DFT results

According to GGA-PBEsol, CsBiSTe [R3m, No. 160] has a C<sub>33</sub> of 57.65 GPa, a C<sub>44</sub> of 20.36 GPa, a Poisson's ratio (Voigt–Reuss–Hill average) of 0.275, a speed of sound (longitudinal, polycrystalline) of 3.030 km/s, a transverse acoustic velocity v<sub>T</sub> in polycrystalline form of 1.690 km/s and a Debye characteristic temperature from elastic data of 172.3 K.

At the GGA-PBEsol level, La2NiInC [P4/mmm] shows a C<sub>33</sub> of 212.7 GPa, a C<sub>44</sub> of 38.90 GPa, a direction-averaged ω<sub>p</sub> of 3.593 eV, a bare in-plane plasma frequency ω<sub>p</sub>,ab of 3.166 eV, a ħω_p,c of 4.322 eV and a directionally averaged resistivity–mean free path product of 15.53 10⁻¹⁶ Ω m².

According to GGA-PBEsol, the zinc molybdenum nitride ZnMoN<sub>2</sub> [P6<sub>3</sub>/mmc, No. 194] has a C<sub>33</sub> of 479.5 GPa, a C<sub>44</sub> of 61.46 GPa, a Poisson's ratio (Voigt–Reuss–Hill average) of 0.318, a speed of sound (longitudinal, polycrystalline) of 7.247 km/s, a transverse acoustic velocity v<sub>T</sub> in polycrystalline form of 3.744 km/s and a Debye characteristic temperature from elastic data of 586.2 K.

At the GGA-PBEsol level, Ta<sub>2</sub>Rh<sub>2</sub>In intermetallic [I4/mmm, No. 139] shows a C<sub>33</sub> of 181.3 GPa, a C<sub>44</sub> of 72.94 GPa, a direction-averaged ω<sub>p</sub> of 3.589 eV, a bare in-plane plasma frequency ω<sub>p</sub>,ab of 3.639 eV, a ħω_p,c of 3.488 eV and a directionally averaged resistivity–mean free path product of 13.46 10⁻¹⁶ Ω m².

At the GGA-PBEsol level, the strontium vanadium palladium sulfide SrV<sub>2</sub>PdS<sub>8</sub> [P-3, No. 147] shows a C<sub>33</sub> of 65.87 GPa, a C<sub>44</sub> of 25.33 GPa, a Poisson's ratio (Voigt–Reuss–Hill average) of 0.300, a speed of sound (longitudinal, polycrystalline) of 4.311 km/s, a transverse acoustic velocity v<sub>T</sub> in polycrystalline form of 2.303 km/s and a Debye characteristic temperature from elastic data of 279.4 K.

According to HSE, BAl<sub>3</sub>P<sub>3</sub>Sb [P3m1, No. 156] has a C<sub>33</sub> of 215.8 GPa, a C<sub>44</sub> of 37.28 GPa, a Poisson's ratio (Voigt–Reuss–Hill average) of 0.290, a hardness (Vickers, empirical estimate) of 6.142 GPa, a speed of sound (longitudinal, polycrystalline) of 6.604 km/s and a transverse acoustic velocity v<sub>T</sub> in polycrystalline form of 3.593 km/s.

At the GGA-PBEsol level, the strontium indium phosphide SrIn<sub>2</sub>P<sub>2</sub> [R-3m, No. 166] shows a C<sub>33</sub> of 103.5 GPa, a C<sub>44</sub> of 33.13 GPa, a Poisson's ratio (Voigt–Reuss–Hill average) of 0.240, a speed of sound (longitudinal, polycrystalline) of 4.594 km/s, a transverse acoustic velocity v<sub>T</sub> in polycrystalline form of 2.687 km/s and a Debye characteristic temperature from elastic data of 300.7 K.

At the GGA-PBEsol level, Cu2AuIn2 [P3m1] shows a C<sub>33</sub> of 232.0 GPa, a C<sub>44</sub> of 35.12 GPa, a direction-averaged ω<sub>p</sub> of 6.836 eV, a bare in-plane plasma frequency ω<sub>p</sub>,ab of 7.332 eV, a ħω_p,c of 5.716 eV and a directionally averaged resistivity–mean free path product of 11.90 10⁻¹⁶ Ω m².

According to GGA-PBEsol, MgTlO6Br [P312] has a C<sub>33</sub> of 170.2 GPa, a C<sub>44</sub> of 26.90 GPa, a Poisson's ratio (Voigt–Reuss–Hill average) of 0.338, a speed of sound (longitudinal, polycrystalline) of 5.215 km/s, a transverse acoustic velocity v<sub>T</sub> in polycrystalline form of 2.582 km/s and a Debye characteristic temperature from elastic data of 381.2 K.

According to LDA, LaYCN<sub>2</sub>O<sub>2</sub> [P3m1, No. 156] has a C<sub>33</sub> of 218.5 GPa, a C<sub>44</sub> of 6.20 GPa, a Poisson's ratio (Voigt–Reuss–Hill average) of 0.419, a speed of sound (longitudinal, polycrystalline) of 5.629 km/s, a transverse acoustic velocity v<sub>T</sub> in polycrystalline form of 2.106 km/s and a Debye characteristic temperature from elastic data of 291.2 K.

According to GGA-PBEsol, the scandium aluminum silicide ScAlSi [I4<sub>1</sub>md, No. 109] has a C<sub>33</sub> of 166.2 GPa, a C<sub>44</sub> of 40.41 GPa, a direction-averaged ω<sub>p</sub> of 2.173 eV, a bare in-plane plasma frequency ω<sub>p</sub>,ab of 2.107 eV, a ħω_p,c of 2.299 eV and a directionally averaged resistivity–mean free path product of 49.30 10⁻¹⁶ Ω m².

At the GGA-PBEsol level, BaGa4Al3 [P4/mmm] shows a C<sub>33</sub> of 128.1 GPa, a C<sub>44</sub> of 44.59 GPa, a Poisson's ratio (Voigt–Reuss–Hill average) of 0.246, a speed of sound (longitudinal, polycrystalline) of 4.657 km/s, a transverse acoustic velocity v<sub>T</sub> in polycrystalline form of 2.702 km/s and a Debye characteristic temperature from elastic data of 323.0 K.

At the GGA-PBEsol level, Mg4HgO5 [I4/m] shows a C<sub>33</sub> of 244.8 GPa, a C<sub>44</sub> of 99.60 GPa, a Poisson's ratio (Voigt–Reuss–Hill average) of 0.271, a speed of sound (longitudinal, polycrystalline) of 6.542 km/s, a transverse acoustic velocity v<sub>T</sub> in polycrystalline form of 3.668 km/s and a Debye characteristic temperature from elastic data of 554.9 K.

At the GGA-PBEsol level, MoAlSb [I4mm] shows a C<sub>33</sub> of 311.7 GPa, a C<sub>44</sub> of 139.3 GPa, a direction-averaged ω<sub>p</sub> of 1.501 eV, a bare in-plane plasma frequency ω<sub>p</sub>,ab of 1.464 eV, a ħω_p,c of 1.573 eV and a directionally averaged resistivity–mean free path product of 73.46 10⁻¹⁶ Ω m².

At the HSE level, Ti2NiAl3 [R-3m] shows a C<sub>33</sub> of 294.7 GPa, a C<sub>44</sub> of 97.97 GPa, a Poisson's ratio (Voigt–Reuss–Hill average) of 0.203, a speed of sound (longitudinal, polycrystalline) of 7.886 km/s, a transverse acoustic velocity v<sub>T</sub> in polycrystalline form of 4.815 km/s and a Debye characteristic temperature from elastic data of 646.8 K.

According to GGA-PBEsol, PdNiCu<sub>4</sub> intermetallic [P4/mmm, No. 123] has a C<sub>33</sub> of 192.0 GPa, a C<sub>44</sub> of 115.0 GPa, a direction-averaged ω<sub>p</sub> of 6.375 eV, a bare in-plane plasma frequency ω<sub>p</sub>,ab of 6.528 eV, a ħω_p,c of 6.059 eV and a directionally averaged resistivity–mean free path product of 7.758 10⁻¹⁶ Ω m².

At the GGA-PBEsol level, Sr<sub>2</sub>Ir<sub>3</sub>Ag intermetallic [R-3m, No. 166] shows a C<sub>33</sub> of 191.2 GPa, a C<sub>44</sub> of 49.30 GPa, a direction-averaged ω<sub>p</sub> of 3.422 eV, a bare in-plane plasma frequency ω<sub>p</sub>,ab of 4.003 eV, a ħω_p,c of 1.755 eV and a directionally averaged resistivity–mean free path product of 13.74 10⁻¹⁶ Ω m².

According to HSE06+D3(BJ), TiSn<sub>3</sub>S<sub>6</sub>Te<sub>2</sub> [P3m1, No. 156] has a C<sub>33</sub> of 45.70 GPa, a C<sub>44</sub> of 14.29 GPa and a Poisson's ratio (Voigt–Reuss–Hill average) of 0.258.

According to GGA-PBEsol, NbRe<sub>4</sub> intermetallic [I4/mmm, No. 139] has a C<sub>33</sub> of 463.5 GPa, a C<sub>44</sub> of 173.2 GPa, a direction-averaged ω<sub>p</sub> of 7.981 eV, a bare in-plane plasma frequency ω<sub>p</sub>,ab of 8.323 eV, a ħω_p,c of 7.247 eV and a directionally averaged resistivity–mean free path product of 5.410 10⁻¹⁶ Ω m².

At the rev-vdW-DF2 level, Rb<sub>2</sub>TaSCl<sub>5</sub> [I4mm, No. 107] shows a C<sub>33</sub> of 23.81 GPa, a C<sub>44</sub> of 10.71 GPa, a Poisson's ratio (Voigt–Reuss–Hill average) of 0.276, a speed of sound (longitudinal, polycrystalline) of 2.793 km/s, a transverse acoustic velocity v<sub>T</sub> in polycrystalline form of 1.554 km/s and a Debye characteristic temperature from elastic data of 170.0 K.

At the GGA-PBEsol level, HfTiPd [P4/nmm] shows a C<sub>33</sub> of 184.9 GPa, a C<sub>44</sub> of 82.78 GPa, a Poisson's ratio (Voigt–Reuss–Hill average) of 0.318, a speed of sound (longitudinal, polycrystalline) of 4.683 km/s, a transverse acoustic velocity v<sub>T</sub> in polycrystalline form of 2.420 km/s and a Debye characteristic temperature from elastic data of 312.6 K.

At the GGA-PBEsol level, WV<sub>2</sub>C<sub>2</sub>Si [P6<sub>3</sub>/mmc, No. 194] shows a C<sub>33</sub> of 363.1 GPa, a C<sub>44</sub> of 180.0 GPa, a Poisson's ratio (Voigt–Reuss–Hill average) of 0.272, a speed of sound (longitudinal, polycrystalline) of 7.097 km/s, a transverse acoustic velocity v<sub>T</sub> in polycrystalline form of 3.973 km/s and a Debye characteristic temperature from elastic data of 593.8 K.

According to BEEF-vdW, the rubidium magnesium cadmium arsenide Rb<sub>2</sub>MgCdAs<sub>2</sub> [P-4m2, No. 115] has a C<sub>33</sub> of 28.62 GPa, a C<sub>44</sub> of 11.09 GPa, a Poisson's ratio (Voigt–Reuss–Hill average) of 0.228, a speed of sound (longitudinal, polycrystalline) of 3.159 km/s, a transverse acoustic velocity v<sub>T</sub> in polycrystalline form of 1.876 km/s and a Debye characteristic temperature from elastic data of 197.5 K.

According to GGA-PBEsol, WTi5C4Si2 [P3m1] has a C<sub>33</sub> of 384.1 GPa, a C<sub>44</sub> of 182.5 GPa, a Poisson's ratio (Voigt–Reuss–Hill average) of 0.213, a speed of sound (longitudinal, polycrystalline) of 8.136 km/s, a transverse acoustic velocity v<sub>T</sub> in polycrystalline form of 4.911 km/s and a Debye characteristic temperature from elastic data of 712.3 K.